Crystal, Symmetry, System, Functional, Result
Si8C2SnGe5, Fmm2, -, DFT (r2SCAN), longest Ge–neighbour distance in the first coordination sphere 2.364 Å
GeAsSe, Pnna, +2.25% biaxial strain in the (001) plane, r²SCAN+D3(BJ), longest Ge–neighbour distance in the first coordination sphere 2.498 Å; out-of-plane strain normal to (001) -2.357 %
Hg2Cu4SiGeS4Se4, P1, at 4 gigapascals, hybrid DFT (HSE06), longest Ge–neighbour distance in the first coordination sphere 2.343 Å; relative volume variation -5.179 %
TaGeW2Si2, Amm2, at 10 GPa, DFT (r2SCAN), longest Ge–neighbour distance in the first coordination sphere 3.311 Å; relative volume variation -4.367 %
HfZrTi2Nb4Ge4, Amm2, +2% uniaxial strain along [100], DFT (r2SCAN), longest Ge–neighbour distance in the first coordination sphere 2.807 Å; mean transverse strain ε_trans -0.332 %
tin germanide (SnGe11), C222, -0.5% equibiaxial strain in (010), DFT (r2SCAN), longest Ge–neighbour distance in the first coordination sphere 2.594 Å; out-of-plane strain normal to (010) 0.333 %
palladium platinum germanide (Pd2Pt4Ge3), Amm2, -, DFT (r2SCAN), longest Ge–neighbour distance in the first coordination sphere 2.836 Å
GeS (germanium monosulfide), Imma, at 1.5 gigapascals, r²SCAN+D3(BJ), longest Ge–neighbour distance in the first coordination sphere 2.444 Å; relative volume variation -5.573 %
ZrGe (zirconium monogermanide), Pnma, at 8 gigapascals, DFT (r2SCAN), longest Ge–neighbour distance in the first coordination sphere 2.988 Å; relative volume variation -5.242 %
GeSiC, Ima2, at 1.5 GPa, DFT (r2SCAN), longest Ge–neighbour distance in the first coordination sphere 2.148 Å; relative volume variation -1.423 %
Ge2S2SeTe, Pm, +0.5% equibiaxial strain in (100), r²SCAN+D3(BJ), longest Ge–neighbour distance in the first coordination sphere 2.880 Å; out-of-plane strain normal to (100) -0.309 %
lanthanum nickel germanide (LaNi2Ge), Cmcm, +1.6% equibiaxial strain in (001), DFT (r2SCAN), longest Ge–neighbour distance in the first coordination sphere 2.493 Å; out-of-plane strain normal to (001) -1.677 %